{"formula": "orthorhombic InPbLiSe₃", "sg": "Cmcm", "xc": "r²SCAN+rVV10", "net spin moment [Bohr magnetons per atom]": 0.00}
{"formula": "trigonal PbCa₂I₆", "sg": "P3̄1m", "xc": "r²SCAN+rVV10", "net spin moment [Bohr magnetons per atom]": 0.00}
{"formula": "KGaSnO4", "sg": "Pmmn", "xc": "r²SCAN", "net spin moment [Bohr magnetons per atom]": 0.00}
{"formula": "SnI2", "sg": "Pmmn", "xc": "optB86b-vdW", "net spin moment [Bohr magnetons per atom]": 0.00}
{"formula": "trigonal ordered BiBr₁.₅Cl₁.₅", "sg": "P3̄", "xc": "r²SCAN+rVV10", "net spin moment [Bohr magnetons per atom]": 0.00}
{"formula": "rhombohedral Ga₉Au", "sg": "R32", "xc": "r²SCAN", "net spin moment [Bohr magnetons per atom]": 0.00}
{"formula": "CaHgOCl2", "sg": "C2/m", "xc": "r²SCAN+rVV10", "net spin moment [Bohr magnetons per atom]": 0.00}
{"formula": "cubic Be₄PdMg", "sg": "F4̄3m", "xc": "r²SCAN+rVV10", "net spin moment [Bohr magnetons per atom]": 0.00}
{"formula": "tetragonal HgAg₂I₄", "sg": "P4̄2m", "xc": "r²SCAN+rVV10", "net spin moment [Bohr magnetons per atom]": 0.00}
{"formula": "orthorhombic ordered MnSe₀.₇₅S₀.₂₅", "sg": "Pmm2", "xc": "r²SCAN+rVV10", "net spin moment [Bohr magnetons per atom]": 0.00}
{"formula": "hexagonal Bi₂Pd₂Ba₃S", "sg": "P6₃/mmc", "xc": "r²SCAN", "net spin moment [Bohr magnetons per atom]": 0.00}
{"formula": "tetragonal Al₂RhMg", "sg": "P4₂/mnm", "xc": "PBE", "net spin moment [Bohr magnetons per atom]": 0.00}